Computed values

Mo (110), bare, reaction Hf(NMe2)4 → Hf(NMe2)3* + NMe2* (Hf(NMe2)4 = tetrakis(dimethylamido)hafnium) at a full inhibitor layer of pyridine (bound by pyridine → C5H4N* + ½ H2; 4.6 per nm²), 1.54 nm² supercell, gas pressure 10 Pa
functional: transition-state theory on rev-vdW-DF2//r2SCAN+rVV10
remark: not checked against measurements; a higher saddle may lie on the way; with estimated vibrations
base-10 logarithm of the unimolecular rate constant from the adsorbed state in s⁻¹ at 250 °C: -27.2

an isolated pair of neutral As and Ir atoms, lowest electronic state found, head-on collision, by centre-of-mass energy
functional: scalar-relativistic r2SCAN
remark: not checked against measurements
turning-point distance for a collision energy of 1000 eV: 0.676 angstrom
turning-point distance for a collision energy of 3000 eV: 0.501 angstrom

B2 nickel monoaluminide, sulfur incorporated on the aluminum sublattice (SAl)
functional: r2SCAN
remark: not checked against measurements
principal value of the isotropic elastic dipole tensor, P (positive = expansive): 1.1 eV

amorphous In2O3, O atom (bonded to 4 In; 3.77 Å from the defect) at interstitial H (charge +1; as a hydroxyl; nearest metals In at 2.5 Å, In at 2.6 Å, In at 2.7 Å, In at 2.7 Å and In at 2.7 Å)
functional: r2SCAN
remark: such values missed their lab check; a learned potential made the glass; the sign means little, as η is near 1
¹⁷O quadrupole coupling constant (C_Q): 1.99 MHz
electric field gradient asymmetry parameter: 0.96

gas-phase reaction [LaI3]2 → 2 LaI3
functional: ωB97M-V//PBE0-D3(BJ) in PySCF
remark: not checked against measurements
heat of dissociation at 298 K: 207.6 kJ/mol

gas-phase reaction AlCl2(NMe2) → AlHCl2 + MeN=CH2
functional: ωB97M(2)//PBE0-D3(BJ)
remark: not checked against measurements; the saddle lies below the separated products
single-step enthalpy barrier at 298 K: 168.8 kJ/mol

gas-phase dissociative electron attachment e⁻ + AlH(NHMe) → AlH⁻ + NHMe
functional: ωB97M-V//ωB97X-D3(BJ)
remark: not checked against measurements
minimum energy thermochemically required for the reaction at 0 K: 2.53 eV

OH-terminated a-MoO3 (4.1 OH/nm²) as a model for molybdenum native oxide, reaction [C2H3O2]* + Hf(NMe2)4 → NMe2* + [C2H3O2]Hf(NMe2)3* (Hf(NMe2)4 = tetrakis(dimethylamido)hafnium) at a full inhibitor layer of acetic acid (bound by AcOH + OH* → C2H3O2* + H2O; 4.1 per nm²), less one molecule per cell,, 1.46 nm² supercell, gas pressure 10 Pa
functional: transition-state theory on rev-vdW-DF2//r2SCAN+rVV10
remark: not checked against measurements; a structure isn't fully relaxed; from a constrained structure, not a true saddle; its electronic state is in doubt; one patch of a glass that a learned potential made; the product can fall back, so it assumes a further step that takes 1 s; the reference layer relaxed to a lower form; with estimated vibrations
log10 of the site-normalized net reaction rate in s⁻¹ at 150 °C, with competing channels neglected: 2.7
log10 of the site-normalized net reaction rate in s⁻¹ at 250 °C, with competing channels neglected: -0.9
log10 of the site-normalized net reaction rate in s⁻¹ at 350 °C, with competing channels neglected: -3.4

clean NiSi(010) surface (indexed in Pnma with b as the shortest axis), surface Si atom (bonded to 4 Ni and Si, and to Al of the adsorbate; 0.1 Å above the adsorbate-free surface's top heavy atom; one of 2 alike) beside reacted AlMeCl2 (split into AlCl2 (on Ni and Si) and CH3 (on Si)), adsorbed at an areal density of 0.89/nm²
functional: RPBE ΔSCF on r2SCAN+rVV10 geometries
remark: its lab check passed, but had no case like this; the thin slab distorts; the surface is metastable, as it has a lower form; other products may be lower
Si 2p3/2 binding energy (referenced to the Fermi level, calibrated to one measured line): 98.82 eV
Si 2p3/2 core-level shift with respect to the substrate line: -0.86 eV

gaseous H2Se, name: hydrogen selenide
functional: binary-encounter-Bethe (BEB) theory on Hartree-Fock orbitals with an ωB97M-V threshold
remark: not checked against measurements
total electron impact ionisation cross-section at 70 eV: 5.07 Å²
total electron impact ionisation cross-section at 100 eV: 4.68 Å²
total electron impact ionisation cross-section at 200 eV: 3.43 Å²
total electron impact ionisation cross-section at 500 eV: 1.89 Å²
total electron impact ionisation cross-section at 1000 eV: 1.11 Å²

Ti(NH2)(HI)I2 adsorbed on N/Ti-terminated TiN(100)
functional: rev-vdW-DF2
remark: a bond is so stretched that an adsorbate may be little more than its pieces; some starts fell apart, so it may be short-lived
q_ads (Bader): -0.29 e
work-function difference between the surface with and without the adsorbate, one adsorbate per 1.07 nm²: 0.39 eV
highest adsorbate normal-mode frequency (harmonic approximation): 3428 cm-1

amorphous indium gallium zinc oxide with an atomic ratio of In:Ga:Zn = 1:2:1, O atom (bonded to 1 Ga and 3 Zn; 2.79 Å from the defect) at interstitial H (charge -1; as H on metal; nearest metals Zn at 1.7 Å, Ga at 1.9 Å, Zn at 2.6 Å, Ga at 2.9 Å and In at 3.0 Å)
functional: HSE06 on r2SCAN geometries
remark: such values missed their lab check; a learned potential made the glass; usually not the lowest form at this charge; includes a lasting rearrangement of the glass
¹⁷O quadrupole coupling constant (C_Q): 1.95 MHz

SH-for-N substitution in a suspended h-BN monolayer
functional: r2SCAN+rVV10
remark: the conduction band edge is a weakly bound state; such values missed their lab check
(+/0) defect level below the bottom of the conduction band: 5.70 eV
(0/-) defect level below the bottom of the conduction band: -0.17 eV

β-Si3N4 in P63/m, Sb on N's site, on the N site with 3 Si neighbours at a mean 1.74 Å, net spin 1 μB at charge -1 and 0 μB at charge -2, in a metastable form at charge -2
functional: DD-r2SCAN
remark: it has rearranged away from the named sites; one charge is never the lowest (negative U)
(-/2-) defect level above the top of the valence band: 5.27 eV
(-/2-) defect level below the bottom of the conduction band: 1.68 eV

amorphous In-Ga-Zn oxide (In:Ga:Zn = 4:2:3), O atom (bonded to 3 In; 3.09 Å from the defect) at interstitial H (charge -1; as H on metal; nearest metals In at 1.8 Å, Ga at 2.3 Å, Ga at 2.7 Å, Zn at 2.8 Å and Zn at 3.0 Å)
functional: r2SCAN
remark: not checked against measurements; a learned potential made the glass; usually not the lowest form at this charge; without the cell's charged background, about 0.2 eV higher per unit of positive charge; with the core hole its sign may differ
O 1s BE shift (initial state only) vs. mean O BE of the defect-free film: -0.35 eV
O 1s binding energy shift in the initial-state approximation, relative to the same atom without the defect: 0.02 eV

an O vacancy in a stack of amorphous Al2O3 between Mo(110) electrodes, 7.3 Å from the electrode's outer plane at interface 2, in the amorphous Al2O3, at a site bonded to 3 Al, 8.9×10¹³ per cm²
functional: HSE06
remark: one site in one model; another charge is nearly as low
defect charge q for the Fermi level at that of the electrode: 0.00 e
defect-to-electrode electron transfer (Bader charge analysis): -0.02
shortest Al–Al interatomic distance across the vacancy: 2.62 angstrom

silicon-I, tin–vacancy pair (VSi–SnSi), charge -1, spin 1/2, about C2h symmetry, nucleus: Si with 3 Si at 2.34 to 2.40 Å and 1 Sn at 2.81 Å, 3.8 Å from the atom with the most spin, mean of 2 alike
functional: r2SCAN on HSE06 geometries
remark: sensitive to the k-mesh
Voronoi spin population of the atom: -0.048 electrons

disilicon dinitride oxide (Si2N2O) in Cmc2_1, hydrogen–fluorine complex (H_i–F_O), charge -1, spin 1/2, about Cs symmetry, nucleus: Si with 1 H at 1.76 Å, 3 N at 1.79 to 1.81 Å, 1 F at 1.90 Å and 1 Si at 2.47 Å, with the most spin, mean of 2 alike
functional: HSE06
remark: this charge is never the stable one
Voronoi spin population of the atom: 0.243 electrons
integrated s spin density inside the atomic PAW sphere: 0.030 electrons
p-orbital spin population in the atom's PAW sphere: 0.057 electrons
d-orbital spin population in the atom's PAW sphere: 0.028 electrons

Pb + F dissociation channel of the isolated PbF molecule
functional: r2SCAN-D4//ωB97X-D3(BJ)
remark: not checked against measurements; an atom's spin-orbit lowering may be too small
BDE at 0 K: 4.18 eV

cubic gallium phosphide, silicon incorporated on the phosphorus sublattice (SiP), charge state -1
functional: r2SCAN
isotropic on-site force constant of Si: 14.4 eV/Å²

monoclinic zirconia in P2_1/c, zirconium–oxygen divacancy (VZr–VO), charge -3, spin 1/2, on the O site with 3 Zr at a mean 2.09 Å, about C1 symmetry, nucleus: O with 4 Zr at 2.12 to 2.28 Å, 4.93 Å from the atom with the most spin
functional: HSE06
oxygen-17 hyperfine interaction tensor eigenvalue closest to zero: -4.70 MHz
¹⁷O HFC principal value A_ii (second largest in magnitude): -4.86 MHz
¹⁷O principal hyperfine coupling constant (largest in magnitude): -8.03 MHz
core spin-polarisation contribution to A_iso(¹⁷O): 0.45 MHz

polar orthorhombic (Pca21) HfO2 with Nd on 6.25% of the cation sites and compensating vacancies on 1.56% of the O sites, fully relaxed, single Hf30Nd2O63 SQS
functional: HSE06 on r2SCAN+rVV10 geometries
remark: not checked against measurements; 4f levels left out
theoretical band-gap energy (counting any defect levels): 4.94 eV

sulfur impurity at the CSL Σ9 (114)[1-10] symmetric tilt boundary in fcc iridium, 1.25 nm² per solute atom
functional: r2SCAN
remark: not checked against measurements; the parted cell's thin grains changed as it relaxed
segregation energy to the free surface, referenced to a substitutional solute in bulk Ir, without solute migration to another surface site after cleavage (negative favours segregation): -5.01 eV

Sn6Ru3Ba in Cmcm, r²SCAN geometry, c < a < b setting
functional: LAK
(ρ₀λ)_a, constant mean free path: 37.4 ×10⁻¹⁶ Ω m²
ρλ along the b axis at constant λ: 314 ×10⁻¹⁶ Ω m²
c-axis ρ₀λ figure of merit in the constant-mean-free-path approximation: 19.4 ×10⁻¹⁶ Ω m²
ρλ product (constant mean free path, from the direction-averaged conductivity): 36.8 ×10⁻¹⁶ Ω m²